We ran MS-B86bl on Pb₂CoPO₆ (Fm3̄m) and found that its average volume per atom is 11.2 Å³ per atom. We ran PBEsol+DMFT on Ag₂CoSnS₄ (I4̄) (+1% (001) biaxial strain) and found that its max. long-lived d moment (PM state) is 2.778 μ_B and its largest instantaneous d-shell magnetic moment is 2.833 μ_B.